Simulation summary

Within HSE06 hybrid DFT, Na3La3Sn2S8 (space group R3m, rhombohedral) is found to have a theoretical Eg^dir of 1.33 eV. Within HSE06 hybrid DFT, ThAgAsO (space group P4/nmm, tetragonal) is found to have a theoretical Eg^dir of 0.70 eV, a ρ of 9.81 g cm⁻³ and an energy above the lowest-energy combination of other phases of -19 meV atom⁻¹. TlIF4 (space group I4/mcm, tetragonal) was studied in HSE06 hybrid DFT, where its theoretical Eg^dir equals 4.55 eV, its ρ equals 5.08 g cm⁻³ and its energy above the lowest-energy combination of other phases equals 17 meV atom⁻¹. Ca3AsCl3 (space group Pm-3m) was studied in HSE06 hybrid DFT, where its theoretical Eg^dir equals 2.76 eV.